Simulation summary

crystal & system & method & remark & result \\
\hline
(101)-oriented α-cristobalite SiO₂ with a single-silanol surface concentration of 4.9 × 10¹⁴ cm⁻² & C atom (in C6H19HfN4; bonded to 3 H and N; one of 2 alike) of the adsorbed product of the step O-Hf(NEtMe)3* + N2H4 → O-Hf(NEtMe)2(NHNH2)* + HNEtMe (earlier: Hf(NEtMe)4 binds at O-H and loses NEtMe as HNEtMe), coverage = 0.61/nm2 & PBEsol ΔSCF on r2SCAN+rVV10 geometries & not checked against measurements; the product may have lower forms & XPS chemical shift of C 1s referenced to C bonded to 3 H and one N in TEMAHf vapor 0.14 eV \\
clean m-HfO₂(-111) & C atom (in C5HF6O2; bonded to 3 F and C; C-F 1.32 to 1.38 Å, C-C 1.53 Å) of reacted hexafluoroacetylacetone (enol) (split into C5HF6O2 (on Hf) and H (on O)), coverage = 0.76/nm2 & PBEsol ΔSCF on r2SCAN+rVV10 geometries & not checked against measurements; other products may be lower; less sure, as electrons probably drifted into a level that the hole pulls down & C 1s XPS chemical shift vs. gas-phase Hhfac (reference C bound to 3 F and C, heavy-neighbor distances 1.34, 1.34, 1.34 and 1.52 Å) -1.01 eV \\
O(2×1)/Mo(110) with threefold-hollow adsorption at θ_O = 0.5 & C atom (bonded to H, 2 C and Ru; one of 6 alike) of intact adsorbed (benzene)(1,3-cyclohexadiene)ruthenium, coverage = 0.89/nm2 & RPBE ΔSCF on r2SCAN+rVV10 geometries & not checked against measurements; partly dissociated, with a bond stretched by over 18%; at best metastable, as a reacted form is lower & core-level C 1s binding-energy shift (relative to C bonded to H, 2 C and Ru in gaseous Ru(C6H6)(chd), 1.42, 1.43 and 2.13 Å from its heavy neighbours, after adding the adsorbate-free surface's work function) -0.48 eV \\
Ru(0001) surface with a 1/4 ML p(2×2) oxygen adlayer in hcp hollow sites & C atom (bonded to 3 H and N; one of 8 alike) of intact adsorbed Mo(NMe2)4, coverage = 0.99/nm2 & PBEsol ΔSCF on r2SCAN+rVV10 geometries & not checked against measurements; partly dissociated, with a bond stretched by over 18% & core-level C 1s binding-energy shift (relative to C bonded to 3 H and N in gaseous Mo(NMe2)4, after adding the adsorbate-free surface's work function) -0.34 eV \\
α-Al₂O₃ (0001) (hydroxylated, bridging OH: 15.3 nm⁻²) & C atom (bonded to 3 H and Al; one of 3 alike) of intact adsorbed AlMe3, coverage = 0.73/nm2 & PBEsol ΔSCF on r2SCAN+rVV10 geometries & not checked against measurements & C 1s XPS chemical shift vs. gas-phase Al(CH3)3 (its C bonded to 3 H and Al) -1.81 eV \\